DFT results

| compound | space group | system | theory | D(E) averaged from about 0.4 eV below to about 0.4 eV above E_F [states/eV per atom] |
|---|---|---|---|---|
| SrLa2Ag | No. 99 | barium substituting for strontium, 1 out of 8 | r2SCAN | 1.168 |
| Ta2NbV3N6 | P-6 | neutral Ta vacancy (site 2 of 2), 36-atom cell | r2SCAN | 0.265 |